DFT results

compound	case	theory	remark	result
a single Ir adatom on monolayer WSe2 under 3% of biaxial tension	-	transition-state theory on HSE06//r2SCAN+rVV10 with r2SCAN+rVV10's prefactor	the same calculation in r2SCAN+rVV10 missed its lab check on barriers	adatom hop rate per path along the easy diffusion direction at 25 °C 1.7e-06 s⁻¹; adatom hop rate per path along the easy diffusion direction at 100 °C 0.011 s⁻¹; adatom hop rate per path along the easy diffusion direction at 250 °C 230 s⁻¹; adatom hop rate per path along the easy diffusion direction at 400 °C 56000 s⁻¹
Si-rich hydrogenated amorphous silicon nitride (a-SiN:H, 13 at.% H, Si52N56H16 supercell)	one N2 molecule, at one cell's bottleneck, in a ring of 8 Si and 6 N atoms, centred 1.22 Å from the nearest atom of the undisturbed glass, closest contact N to H 2.03 Å	r2SCAN+rVV10	not checked against measurements; the glass is a bond-switching model; for the intact gas, which may also react with the glass	permeation barrier (highest point on the lowest-barrier path through the glass, relative to the free gas) 3.14 eV; activation energy for diffusion, from the most stable site to the top of the easiest path through the glass 3.15 eV; ZPE correction to the permeation barrier 0.06 eV
the reaction cyclo[C(CH3)(SiH)CHCHCHCH]* → (MeCp)* + SiH* on Si-terminated HfSi(210) (axes b < c < a)	-	harmonic transition-state theory on rev-vdW-DF2	this method missed its lab check on barriers	lg(k_fwd/s⁻¹) at 200 °C 7.6; lg(k_fwd/s⁻¹) at 300 °C 8.6; lg(k_fwd/s⁻¹) at 400 °C 9.3; log10 of the reverse rate coefficient in s⁻¹ per surface site at 300 °C, for unit coverages of the reacting species 3.5
bare Ru(0001)	band of the bend of CH bonded to two C and Ru (the 6th highest in wavenumber of 7 such; 3 modes per cell) at the reacting site after the step C5H5* → C5H4* + H* (earlier: Cp is adsorbed alone), 1.0 nm² cell	r2SCAN+rVV10	such values missed their lab check in r2SCAN+rVV10; the product may have lower forms	lowest harmonic frequency in the band 749 1/cm; upper end of the band's harmonic frequency range 793 1/cm